DFT results

Ir2Pb in Pnma
functional: PBEsol
density of states within about 0.4 eV of the Fermi level: 0.680 states/eV per atom
shear modulus (Hill average): 52.16 GPa
Young's modulus (Hill average): 143.1 GPa
Poisson's ratio (Hill average): 0.371
longitudinal speed of sound in a polycrystal: 3.629 km/s
transverse speed of sound in a polycrystal: 1.641 km/s

tetragonal La in #139
functional: PBEsol
density of states within about 0.4 eV of the Fermi level: 1.605 states/eV per atom
highest zone-centre vibration of the computed cell: 102.6 cm⁻¹